DFT results

With HSE06, we obtain for AgInSnSe4 (Imma, No. 74) an E_f of -0.46 eV/atom.
With PET-MAD-S 1.6+D3(BJ) (machine-learned potential), we obtain for InGaSSe (Pmn2_1, No. 31) an E_f of -0.67 eV/atom.
Calculations on MoRu3Al2 (Cmmm) with OFR2 yield an E_f of -0.50 eV/atom.
Calculations on ZrSe2I2 (P-1, No. 2) with BEEF-vdW yield an E_f of -1.02 eV/atom.
With MACE-MPA-0 (machine-learned potential), we obtain for Cs2LiAgBr2Cl2 (Pmm2, No. 25) an E_f of -1.58 eV/atom.
With HSE06, we obtain for TaNbC (Pmc21) an E_f of -0.74 eV/atom.
With HSE06, we obtain for Hf2VCN2 (P3m1, No. 156) (remark: doubtful: it includes the strain energy of another functional's geometry) an E_f of -1.31 eV/atom.
Calculations on Y4BSe3 (Cmmm, No. 65) with r²SCAN yield an E_f of -1.72 eV/atom.
With PET-MAD-S 1.6 (machine-learned potential), we obtain for IrRhIn2 (Fm-3m, No. 225) an E_f of -0.33 eV/atom.
Calculations on Rb2CdFCl3 (Immm, No. 71) with r²SCAN yield an E_f of -2.13 eV/atom.
With LDA, we obtain for GaAlNP (Pmn2_1, No. 31) (remark: doubtful: it includes the strain energy of another functional's geometry) an E_f of -0.57 eV/atom.
With TM, we obtain for CoRhPtAl4 (C2/m, No. 12) (remark: doubtful: it includes the strain energy of another functional's geometry) an E_f of -0.72 eV/atom.